Calculated properties

[CHGNet 0.3.0+D3(BJ) (machine-learned potential)] CdBr2 (R-3m), sheet, 3 layers: cleavage energy = 0.21 J/m²
[rVV10] SbVS4 (C2/m), sheet, 1 layer (remark: doubtful: the cell's symmetry or starting geometry may have kept it from a lower structure): cleavage energy = 0.39 J/m²
[r²SCAN+D3(BJ)-ATM] BiSb2GaTe6 (Cm), sheet, 2 layers: cleavage energy = 0.27 J/m²
[r²SCAN+D3(BJ)-ATM] orthorhombic MoSSe (Pmmn), nanosheet, 2-layer stack: cleavage energy = 0.32 J/m²
[DFT (LDA)] rhombohedral Sn2Te2Se (R-3m), nanosheet, 2-layer stack: cleavage energy = 0.29 J/m²
[r²SCAN+D3(BJ)] monoclinic TiSn2TaS8 (P2/m), nanosheet, 3-layer stack: cleavage energy = 0.35 J/m²
[SevenNet-0+D3(BJ) (machine-learned potential)] TaWReS6 (Cm), sheet, 3 layers: cleavage energy = 0.59 J/m²
[r²SCAN+D3(BJ)] orthorhombic NbTe5 (Cmcm), nanosheet, 1 monolayer: cleavage energy = 0.32 J/m²
[r²SCAN+D3(BJ)] SnPtS2Se2 (Cm), sheet, 2 layers: cleavage energy = 0.36 J/m²
[PET-OMat-S+D3(BJ) (machine-learned potential)] LiAlP2S6 (C2/c), sheet, 2 layers: cleavage energy = 0.31 J/m²
[r²SCAN+D3(BJ)-ATM] monoclinic MgMoO4 (C2/c), nanosheet, 1 monolayer: cleavage energy = 0.34 J/m²
[r²SCAN+D3(BJ)] ZrTi2Se6 (C2/m), sheet, 1 layer: cleavage energy = 0.35 J/m²
[rVV10] monoclinic HfTa2Te6 (C2/m), nanosheet, 1 monolayer: cleavage energy = 0.48 J/m²
[r²SCAN+D3(BJ)] stibnite Sb2S3, nanosheet, 2-layer stack: cleavage energy = 0.48 J/m²
[HSE06+D3] HfZrSSe3 (Cm), sheet, 2 layers: cleavage energy = 0.25 J/m²
[r²SCAN+D3(BJ)] rhombohedral LuHCl (R-3m), nanosheet, 1 monolayer: cleavage energy = 0.26 J/m²
[rVV10] trigonal InSnSe3 (P-31m), nanosheet, 2-layer stack: cleavage energy = 0.33 J/m²
[HSE06+D3] monoclinic InSiS3 (C2/m), nanosheet, 1 monolayer (remark: doubtful: this method may have relaxed the cell to another structure than the given one): cleavage energy = 0.20 J/m²
[optB88-vdW] monoclinic TaMoReSe6 (Cm), nanosheet, 2-layer stack: cleavage energy = 0.42 J/m²
[HSE06+D3] monoclinic SbGaSe2Te (Pm), nanosheet, 1 monolayer: cleavage energy = 0.23 J/m²
[rVV10] monoclinic Sb2OSSe (C2/m), nanosheet, 2-layer stack: cleavage energy = 0.49 J/m²
[rVV10] rhombohedral SrI2 (R-3m), nanosheet, 2-layer stack: cleavage energy = 0.22 J/m²
[r²SCAN+D3(BJ)] Janus SnSSe, nanosheet, 3-layer stack: cleavage energy = 0.31 J/m²
[r²SCAN+D3(BJ)] rhombohedral SbInSeTe2 (R3m), nanosheet, 2-layer stack: cleavage energy = 0.36 J/m²
[HSE06+D3] orthorhombic GaSF (Pnnm), nanosheet, 3-layer stack: cleavage energy = 0.31 J/m²
[rVV10] monoclinic ZrTe3 (P21/m), nanosheet, 2-layer stack (remark: doubtful): cleavage energy = 0.39 J/m²
[PET-MAD-S 1.6+D3(BJ) (machine-learned potential)] Al2B4N5P (R3), sheet, 2 layers: cleavage energy = 0.40 J/m²
[optPBE-vdW] monoclinic InAlS3 (C2/m), nanosheet, 1 monolayer: cleavage energy = 0.31 J/m²
[HSE06+D3] monoclinic Ga4TeSeS2 (Pm), nanosheet, 2-layer stack: cleavage energy = 0.19 J/m²
[r²SCAN+D3(BJ)] 1T-HfTe2 (P-3m1), sheet, 2 layers: cleavage energy = 0.36 J/m²
[HSE06+D3] tetragonal LiO2Cl (P42/ncm), nanosheet, 3-layer stack: cleavage energy = 0.25 J/m²
[r²SCAN+D3(BJ)] trigonal V2CS2 (P-3m1), nanosheet, 3-layer stack: cleavage energy = 0.53 J/m²